{"compound": "hexagonal CaHgOS", "space_group": "P63mc", "system": "(0001) in-plane biaxial strain of +1.6%, no out-of-plane cell relaxation", "method": "HSE06@PBE", "calculated band gap [eV]": 1.74}
{"compound": "trigonal W4SSe7", "space_group": "P3m1", "method": "GFN1-xTB (tight binding)", "calculated band gap [eV]": 1.13}
{"compound": "trigonal Ge3Si", "space_group": "P3m1", "system": "(0001) in-plane biaxial strain of -4.5%, no out-of-plane cell relaxation", "method": "B3PW91", "calculated band gap [eV]": 1.08}
{"compound": "trigonal WCrN2", "space_group": "P3m1", "system": "keeping the WMoN2 lattice", "method": "WC", "calculated band gap [eV]": 0.00}
{"compound": "ZnMn3O7", "space_group": "R-3", "system": "+2% biaxial strain in the (0001) plane", "method": "DFT (PBEsol)", "calculated band gap [eV]": 1.02}
{"compound": "rhombohedral Hg2BiBr", "space_group": "R-3m", "system": "at 6 GPa", "method": "DFT (PBE)", "calculated band gap [eV]": 0.00}
{"compound": "GaB2N2P", "space_group": "P3m1", "method": "GW (G0W0 from PBE)", "calculated band gap [eV]": 1.76}
{"compound": "monoclinic InBAl2N4", "space_group": "Cm", "method": "vdW-DF2", "calculated band gap [eV]": 1.64}
{"compound": "orthorhombic Ba2Pb", "space_group": "Pnma", "method": "DFT (PBE)", "calculated band gap [eV]": 0.00}
{"compound": "WSSe", "system": "sheet", "method": "r2SCAN meta-GGA", "calculated band gap [eV]": 1.96}
{"compound": "trigonal Sc2GaN3", "space_group": "P-3m1", "system": "(0001) in-plane biaxial strain of +1%, no out-of-plane cell relaxation", "method": "GW (G0W0 from PBE)", "calculated band gap [eV]": 1.74}
{"compound": "tetragonal HfZr3O8", "space_group": "P-4m2", "method": "vdW-DF-cx", "calculated band gap [eV]": 4.01}